First-principles data

Q: What does r2SCAN+SOC give for Al1 Ir1 La1 (Pnma, orthorhombic) (remark: doubtful: it includes the strain energy of another functional's geometry)?
A: The formation energy is -0.88 eV per atom.

Q: What does DFT (PBEsol) give for Bi2 La3 Te1 (Immm, orthorhombic)?
A: The formation energy is -1.27 eV per atom.

Task: estimate the PET-OMat-S (machine-learned potential) result for Co4 In1 S8 (F-43m, cubic).
Answer: formation energy -0.40 eV per atom

Q: What does PET-OMat-S (machine-learned potential) give for Mn2Hf3S8 (C2/m)?
A: The formation energy is -1.24 eV per atom.

Q: What does rVV10 give for PtCo3Al4 (Im-3m)?
A: The formation energy is -0.63 eV per atom.

Q: What does r2SCAN+D3(BJ)+SOC give for Cu1 Mg2 Y2 (Ibam, orthorhombic) (remark: doubtful: it includes the strain energy of another functional's geometry)?
A: The formation energy is -0.09 eV per atom.

Task: estimate the SevenNet-l3i5 (machine-learned potential) result for pyrochlore iridate Y2Ir2O7.
Answer: formation energy -2.05 eV per atom

Task: estimate the PET-OMAD-S (machine-learned potential) result for In6N2AsPSb2 (Cm).
Answer: formation energy 0.15 eV per atom

Task: estimate the PET-OMAD-S (machine-learned potential) result for BaAuIn2Ge (I4mm).
Answer: formation energy -0.54 eV per atom

Q: What does r2SCAN meta-GGA give for Al4 C6 Ti3 (R-3m, rhombohedral)?
A: The formation energy is -0.55 eV per atom.

Q: What does r2SCAN+SOC give for As5 Ga1 In4 (I-4, tetragonal) (remark: doubtful: it includes the strain energy of another functional's geometry)?
A: The formation energy is -0.40 eV per atom.

Q: What does SevenNet-l3i5 (machine-learned potential) give for CdSiSbAs (I212121)?
A: The formation energy is 0.00 eV per atom.